First-principles data

Calculations on the silicon–vacancy complex (SiGa–VGa) in zincblende GaP (F-43m, no. 216) (charge 0, spin 1, about Cs symmetry, nucleus: P with 3 Ga at 2.35 Å, with the most spin, mean of 2 alike) with hybrid DFT (HSE06) (remark: the isotropic part lacks core polarization) yield an isotropic ³¹P hyperfine coupling a of 232 MHz and an axial ³¹P hyperfine coupling b (A∥ = a + 2b) of 102 MHz. With PBEsol on HSE06 geometries, we obtain for the magnesium–phosphorus complex (MgSi–PSi) in 4H-SiC (4H polytype, charge 0, spin 1/2, on the quasi-cubic site of Si and the quasi-cubic site of Si, about C1 symmetry, nucleus: P with 4 C at 1.74 to 1.84 Å, part of the defect, 3.79 Å from the atom with the most spin) (remark: the isotropic part lacks core polarization; in a test radical the isotropic part was over 25% off the all-electron value) an isotropic ³¹P hyperfine coupling a of -3.41 MHz and an axial ³¹P hyperfine coupling b (A∥ = a + 2b) of 0.53 MHz. With hybrid DFT (HSE06), we obtain for iron replacing indium (FeIn) in cubic InP (F-43m, no. 216) (charge -1, spin 2, about D2d symmetry, nucleus: P with 4 In at 2.56 to 2.57 Å, 6.42 Å from the atom with the most spin, mean of 8 alike) (remark: the isotropic part lacks core polarization) an isotropic ³¹P hyperfine coupling a of 3.71 MHz and an axial ³¹P hyperfine coupling b (A∥ = a + 2b) of 0.49 MHz.